DFT-PBEsol gives LiAgPdH2 [Cmcm] (remark: doubtful: it includes the strain energy of another functional's geometry) a mixing enthalpy with respect to I4/mmm Li2PdH2 and I4/mmm Ag2PdH2 of -19.29 meV/atom.